First-principles data

wurtzite GaN (space group P63mc), N on Ga's site, charge -2, spin 1, about C1 symmetry, nucleus: Ga with 4 N at 1.91 to 1.93 Å, 2.69 Å from the atom with the most spin
functional: HSE06
remark: the state is in doubt; the ground state is unsure; the isotropic part lacks core polarization
gallium-69 contact hyperfine constant: 146 MHz
axial hyperfine coupling constant b of ⁶⁹Ga (with A∥ = a + 2b): 11.7 MHz

β-gallium oxide, Be-In pair (Be(Ga)–In(Ga)), charge +1, spin 1, on the Ga site with 4 O at a mean 1.84 Å and the Ga site with 6 O at a mean 2.00 Å, about C1 symmetry, nucleus: Ga with 6 O at 1.91 to 2.11 Å, 4.19 Å from the atom with the most spin
functional: PBEsol on HSE06 geometries
remark: the isotropic part lacks core polarization
gallium-69 contact hyperfine constant: -16.2 MHz
axial hyperfine coupling constant b of ⁶⁹Ga (with A∥ = a + 2b): -0.23 MHz